Simulation summary

compound, symmetry, method, remark, result
In2Al2AsSb3, P3m1, hybrid DFT (HSE06), -, electron band mass 0.06 m_e
Cs4PtO4, C2/m, hybrid DFT (HSE06), doubtful, calculated bandgap 0.93 eV